DFT results

According to PBEsol, Cu3SbTe4 (Fmm2) has a density of states within about 0.4 eV of the Fermi level of 0.400 states/eV per atom.
According to r²SCAN+rVV10, a sheet of ZrOTe (P4/nmm) (1 layer) has a mean electron effective mass of 1.26 m_e.
At the HSE06 level, a neutral vacancy on the hafnium sublattice in intermetallic Ca2HfIr3 (P63/mmc) (36-atom cell, from the pure elements) (remark: doubtful: it includes the strain energy of another functional's geometry) shows a formation energy of 3.89 eV.
At the r²SCAN level, the (10-11) facet of intermetallic Pd2CuIn4 (R-3m) (7.3 Å film) shows a density of states within about 0.2 eV of the Fermi level of 0.408 states/eV per atom.
At the PBEsol level, the (110) surface of Y5PdCu4 (P4/mmm) (9.7 Å film) shows a surface energy of 1.19 J/m2.
At the HSE06 level, platinum incorporated on the titanium sublattice in TiS (titanium sulfide) (P63/mmc) (1 in 18) (remark: doubtful) shows a substitution energy of 3.52 eV.
At the PET-OMat-S (machine-learned potential) level, the (100) surface of Ge4Si (C2/m) (11.5 Å film, hydrogen-capped) shows a surface energy relative to the bulk and H2 molecules of 0.353 J/m².
At the r²SCAN+D3(BJ) level, bismuth incorporated on the niobium sublattice in 1T-NbTe2 (25% Bi) shows a density of states within about 0.4 eV of the Fermi level of 0.541 states/eV per atom.
According to PBEsol, a neutral vacancy on the phosphorus sublattice (site 1 of 2) in Ga6N3P2As (Pm) (24-atom cell) has a density of states within about 0.4 eV of the Fermi level of 0.137 states/eV per atom.
According to vdW-DF2, the (11-20) facet of InZnPS (R3m) (16.0 Å film) has an ionization energy of 5.70 eV.
At the PBEsol level, a neutral vacancy on the calcium sublattice (13-fold site) in intermetallic Ca2LaCu (P4mm) (32-atom cell) shows a mean outward shift of the defect site's first shell of neighbours of -0.043 Å and a largest shift of a host atom of 1.063 Å.
According to r²SCAN, the (11-20) surface of CrIr2Pd (R-3m) (6.7 Å film) has a surface energy of 2.69 J/m2.
At the rMS-RPBEl level, Ti2Fe3Sb2 (titanium iron antimonide) (R3m) shows a calculated widest gap near the Fermi level of 0.941 eV and a calculated gap between filled and empty levels of 0.941 eV.
At the r²SCAN level, intermetallic Ba2Au2Sn (Immm) shows a density of states within about 0.2 eV of the Fermi level of 0.286 states/eV per atom.
At the r²SCAN+SOC level, the (100) facet of intermetallic TiIrAu (C2/m) (13.1 Å film) (remark: doubtful: it includes the strain energy of another functional's geometry) shows a surface energy of 2.01 J/m2.
According to PBEsol, a neutral He interstitial in K2CrOF5 (C2/c) (36-atom cell) has a net spin moment of the cell of 4 μB and a largest spin moment on one atom of 0.836 μB.